Calculated properties

| formula | symmetry | case | functional | remark | lattice thermal conductivity along b at 300 K by the Boltzmann equation in a learned potential [W/(m K)] | lattice thermal conductivity along c at 300 K by the Boltzmann equation in a learned potential [W/(m K)] |
|---|---|---|---|---|---|---|
| Re2La3O10 | C2/m, #12 | temperature: 300 | Boltzmann equation in PET-OMat, on a structure that the potential relaxed and DFT didn't | without scattering by spins | 2.40 | 1.94 |